First-principles data

Formula & Case & Functional & Remark & Segregation energy relative to a substitutional site in bulk Ir (negative = favorable segregation) [eV] \\
\hline
niobium at the Σ5 (310)[001] symmetric tilt grain boundary in fcc iridium & substituting on the most open Ir site, one solute atom per 0.94 nm² & r²SCAN & this method missed its lab check & -0.30 \\